AlC3Ga2W6 in Cm; DFT-PBEsol; mean density of states in a window of roughly ±0.4 eV centred on EF: 0.592 states/eV per atom; GH: 95.49 GPa; Hill-averaged Young's modulus: 249.1 GPa; highest zone-center phonon frequency of the computed cell: 697.6 cm^-1; formation energy referenced to the R3m phases of W2GaC and W2AlC: 3.285 meV per atom; ν_VRH: 0.304
oP10-B4Cr; optB88-vdW (remark: doubtful: it includes the strain energy of another functional's geometry); ΔHf: -0.29 eV atom⁻¹
BeTe4Zn3 in I-42m, +2% biaxial strain in the (001) plane; DFT-PBEsol; calculated min. direct gap: 1.613 eV
BeCdO2 in I-42d, at 3 GPa; PBEsol+D3(BJ)-ATM; calculated min. direct gap: 1.591 eV
CaOS3Sr3 in P4/mmm; MACE-MPA-0 (machine-learned potential); θD from the mean sound velocity: 365.1 K
MgBeZn2S4 in R3m; DFT-PBEsol; θD from the mean sound velocity: 385.8 K
AsIn2LiTe2 in I-4m2; LDA+SOC; ΔHf: -0.45 eV atom⁻¹
B3 MgSe, -1.6% biaxial strain in the (001) plane; DD-r²SCANH; calculated min. direct gap: 4.482 eV [lab value: unstrained MgSe (zinc blende, F-43m): band gap 4.05 eV (300 K)]
Mo3Se8W in P-6m2; r²SCAN+D3(BJ); frequency of the lowest Γ-point optical mode (negative values denote imaginary frequencies): 16.78 cm^-1
Cd2Pb4S3Se3 in C2/m, +1.5% uniaxial strain along [010]; DFT-PBEsol; strain energy Es: 1.162 meV per atom; uniaxial stress (tension positive): 0.992 GPa
MgCrF6 in R-3; DFT-PBEsol; mean density of states in a window of roughly ±0.2 eV centred on EF: 0.876 states/eV per atom; spin polarisation in the vicinity of the Fermi level: 100 %; maximum local spin moment: 1.698 μ_B
Sr4ZnCdBi4 in Cm, +1.2% biaxial strain in the (001) plane; PBE0; calculated min. direct gap: 0.910 eV; strain energy Es: 1.868 meV per atom; half-trace of the in-plane stress tensor (compression negative): 0.712 GPa
α-AuF6O2; HSE06+D3(BJ); maximum local spin moment: 0.316 μ_B
LaAgGa6 in P4/mmm; SOGGA11; volume per atom: 20.8 Å³ per atom
BaGe3Pd in I4mm; optB88-vdW (remark: without LO-TO splitting); ω_max(Γ): 181 cm^-1
CdPbSnTe3 in Imm2; HSEsol; volume per atom: 30.5 Å³ per atom
Be2Ru in P63/mmc; r²SCAN+D3(BJ)-ATM; mean density of states in a window of roughly ±0.4 eV centred on EF: 0.596 states/eV per atom
Nb2Ni3Co in R-3m, at 7.5 GPa; DFT (r2SCAN) (remark: without LO-TO splitting); ω_max(Γ): 412 cm^-1
Mo4Ag in P-1; PBEsol+DMFT; largest long-lived d-shell local moment in the paramagnetic state: 0.111 μ_B; largest unscreened (instantaneous) d-shell local moment: 1.763 μ_B; effective mass enhancement: 1.115
Cr3Ge in Pm-3n, -2% biaxial strain in the (001) plane; DFT (r2SCAN); volume per atom: 11.4 Å³ per atom
CuRh2RuTa8 in I4/mmm; DFT (LDA); mean density of states in a window of roughly ±0.4 eV centred on EF: 0.885 states/eV per atom
AlBa2Ga3Se8 in Pm; DFT-PBEsol; volume per atom: 28.1 Å³ per atom
FSZn in C2; DFT-PBEsol; volume per atom: 20.0 Å³ per atom
CdHg2Se2Te in Cmc21; Stillinger-Weber (force field); volume per atom: 29.8 Å³ per atom